- Fe3Mn3Ni2Zr4 (P-6m2), element: Mn, temperature: 1200, vacancies: 2: PET-OMat, by classical dynamics activation energy for Mn diffusion with 2% Mn vacancies from MD with a universal potential 0.67 eV